Simulation summary

Crystal; Space group; System; Theory; Result
RuCd3Zn4Sn8Sb16; I-4; -; r2SCAN+rVV10; "shear modulus 19 GPa; Young's modulus 50 GPa"
Zr6AlTe2; P-62m; (11-21) surface; r2SCAN; surface energy 1.42 J/m²
NaBa3O; P63/mmc; (10-10) surface, slab: large; the study of adsorption in BEEF-vdW (on RPBE's structures); spread of the adsorption energy of H over BEEF-vdW's ensemble 0.28 eV
CsCl-type MnZn; -; -; r2SCAN; "shear modulus 38 GPa; Young's modulus 100 GPa"